Computed values

Q: What does LAK on r2SCAN geometries give for an O atom (bonded to 2 Ga and 1 Zn at 1.83 to 1.97 Å) in amorphous InGaZnO4 with a low mass density of 5.53 g cm⁻³ (undefected host, quenched structure no. 4) (remark: such values missed their lab check; a learned potential made the glass)?
A: The quadrupole coupling C_Q of ¹⁷O is -4.70 MHz.

Task: estimate the LAK on r2SCAN geometries result for an O atom (bonded to 4 In; 3.95 Å from the defect) at an O vacancy holding one H (charge -1; as H on metal; the missing O was bonded to 1 In, 1 Ga and 2 Zn; nearest metals Ga at 1.7 Å, Zn at 2.1 Å, In at 2.5 Å, Zn at 2.9 Å and Zn at 3.5 Å) in amorphous In-Ga-Zn oxide (In:Ga:Zn = 4:2:3) (remark: such values missed their lab check; a learned potential made the glass; it may ionize in a larger cell; metals trap two of the electrons, and in HSE06 such forms are almost never as stable as charge +1).
Answer: quadrupole coupling C_Q of ¹⁷O 1.91 MHz